{"compound": "rhombohedral AsLaO3", "space_group": "No. 160", "method": "HSE06+BSE", "remark": "doubtful", "binding energy of the lowest direct exciton [eV]": 0.982, "energy of the lowest bright exciton [eV]": 4.535, "refractive index at 589 nm with excitons": 1.956}
{"compound": "rhombohedral AuSe2Y", "space_group": "No. 166", "system": "in the YAuS2 lattice", "method": "G0W0+BSE", "binding energy of the lowest direct exciton [eV]": 0.258, "refractive index at 589 nm with excitons": 2.800}
{"compound": "orthorhombic O2Te", "space_group": "No. 43", "system": "pressure: 5 GPa", "observed": "O2Te (P41212) at ambient pressure: refractive index 2.325 (mean index)", "method": "HSE06+BSE", "binding energy of the lowest direct exciton [eV]": 0.495, "energy of the lowest bright exciton [eV]": 4.780, "refractive index at 589 nm with excitons": 2.358}
{"compound": "rhombohedral Cl6HgNa2Pb", "space_group": "No. 146", "system": "+1.5% uniaxial deformation along [1-100]", "method": "HSE06+BSE", "binding energy of the lowest direct exciton [eV]": 0.897, "energy of the lowest bright exciton [eV]": 2.830, "refractive index at 589 nm with excitons": 2.215}
{"compound": "AlVO4", "space_group": "Fd-3m", "method": "G0W0+BSE", "binding energy of the lowest direct exciton [eV]": 1.667, "energy of the lowest bright exciton [eV]": 3.754, "refractive index at 589 nm with excitons": 2.061}
{"compound": "triclinic O2S", "space_group": "No. 1", "system": "pressure: 0.5 GPa", "method": "HSE06+BSE", "binding energy of the lowest direct exciton [eV]": 3.716, "energy of the lowest bright exciton [eV]": 3.460}
{"compound": "tetragonal F4RbY", "space_group": "No. 123", "method": "G0W0+BSE", "binding energy of the lowest direct exciton [eV]": 1.747, "energy of the lowest bright exciton [eV]": 8.561, "refractive index at 589 nm with excitons": 1.540}
{"compound": "ε-MoO3", "system": "-0.75% uniaxial deformation along [001]", "observed": "unstrained MoO3 (Pnma): refractive index 2.3", "method": "HSE06+BSE", "binding energy of the lowest direct exciton [eV]": 1.184, "energy of the lowest bright exciton [eV]": 3.006, "refractive index at 589 nm with excitons": 2.450}
{"compound": "SrO2", "space_group": "C2/c", "method": "HSE06+BSE", "binding energy of the lowest direct exciton [eV]": 2.852, "energy of the lowest bright exciton [eV]": 4.597}
{"compound": "Li7O2Cl3", "space_group": "I4/mmm", "system": "at 6 GPa", "method": "HSE06+BSE", "binding energy of the lowest direct exciton [eV]": 0.764, "energy of the lowest bright exciton [eV]": 6.204, "refractive index at 589 nm with excitons": 1.873}
{"compound": "beta-N3Na", "observed": "refractive index 1.38 (in the basal plane)", "method": "G0W0+BSE", "binding energy of the lowest direct exciton [eV]": 4.024, "refractive index at 589 nm with excitons": 1.568}
{"compound": "tetragonal AtH2Na3", "space_group": "No. 139", "method": "HSE06+BSE", "binding energy of the lowest direct exciton [eV]": 0.637, "energy of the lowest bright exciton [eV]": 3.871, "refractive index at 589 nm with excitons": 2.250}
{"compound": "MgB2SeS3", "space_group": "Cm", "system": "+2.25% biaxial strain in the (100) plane", "method": "HSE06+BSE", "binding energy of the lowest direct exciton [eV]": 0.277, "refractive index at 589 nm with excitons": 2.445}
{"compound": "trigonal Mg5O6Zn", "space_group": "No. 164", "system": "+0.75% (0001) biaxial strain", "method": "HSE06+BSE", "binding energy of the lowest direct exciton [eV]": 0.670, "refractive index at 589 nm with excitons": 1.896}
{"compound": "orthorhombic BaF6Pb2", "space_group": "No. 71", "system": "pressure: 2.5 GPa", "method": "HSE06+BSE", "binding energy of the lowest direct exciton [eV]": 1.042, "energy of the lowest bright exciton [eV]": 5.215, "refractive index at 589 nm with excitons": 1.889}
{"compound": "rhombohedral O3SrTi", "space_group": "No. 148", "system": "+3% (10-10) biaxial strain", "observed": "unstrained O3SrTi (Pm-3m): refractive index 2.3853 (at 640 nm)", "method": "HSE06+BSE", "binding energy of the lowest direct exciton [eV]": 1.011, "energy of the lowest bright exciton [eV]": 4.268, "refractive index at 589 nm with excitons": 2.176}